Calculated properties

| crystal | space group | method | result |
|---|---|---|---|
| CsClF₄ | I4/mcm, tetragonal | DFT-r2SCAN | electron mass (in the ab plane) 2.4 m_e; electron mass (along c) 2.2 m_e |
| LuCo6Ge6 | P6/mmm | DFT-r2SCAN | plasma frequency 2.31 eV; rms Fermi velocity 3.42 ×10⁵ m/s; resistivity times mean free path 33.8 ×10⁻¹⁶ Ω m²; lowest plasma frequency 1.74 eV; highest plasma frequency 3.16 eV; resistivity times mean free path along best axis 18.9 ×10⁻¹⁶ Ω m² |
| MnCr₂O₄ | Pnma, orthorhombic | r²SCAN+U shifted to the HSE06 gap | refractive index at long wavelengths 2.20; electronic permittivity 4.84; refractive index at 589 nm 2.26; birefringence at long wavelengths 0.058; birefringence at 589 nm 0.065; Abbe number 28 |
| ErYCu2O4 | P-3m1 | DFT-r2SCAN | field gradient Vzz (Y) 11.2 ×10²¹ V/m²; field gradient's asymmetry (Y) 0.00; field gradient Vzz (Cu) -9.02 ×10²¹ V/m²; field gradient's asymmetry (Cu) 0.00; quadrupole coupling size (Cu) 48.0 MHz; highest NQR line (Cu) 24.0 MHz |
| C₆H₄N₁₀S₂Zn | C2/c, monoclinic | DFT-HSE06 | calculated least direct gap 2.55 eV; calculated band gap with spin-orbit coupling 2.40 eV |
| Ca₂Zn₃Si | Fmmm, orthorhombic | DFT-r2SCAN | field gradient Vzz (Si) 1.56 ×10²¹ V/m²; field gradient's asymmetry (Si) 0.05 |
| Zn3Ga4Al2 | P3m1 | DFT-r2SCAN | volume 16.5 Å³ per atom |
| CrVMo₂O₆ | R3, rhombohedral | r²SCAN+U | shear modulus 83.6 GPa; Young's modulus 221 GPa; Poisson ratio 0.32; density 5.92 g/cm³; hydrostatic bulk modulus 209 GPa; universal anisotropy index 0.35 |
| TiRhAu₄ | Cm, monoclinic | DFT-r2SCAN | shear modulus 39.9 GPa; Young's modulus 110 GPa; Poisson ratio 0.37; density 15.5 g/cm³; hydrostatic bulk modulus 145 GPa; universal anisotropy index 1.1 |
| K₅AgCl₆ | C2/m, monoclinic | r²SCAN+rVV10 | formation energy -1.99 eV per atom |
| TlPbBiCl₆ | P3̄1c, trigonal | DFT-r2SCAN | r2SCAN gap without the coupling 3.25 eV |
| Pt₃Ge₄ | C2/m, monoclinic | DFT-r2SCAN | states at the Fermi level per eV per atom of its element (Pt 5d) 0.18; states at the Fermi level per eV per atom of its element (Ge 4s) 0.041; states at the Fermi level per eV per atom of its element (Ge 4p) 0.30 |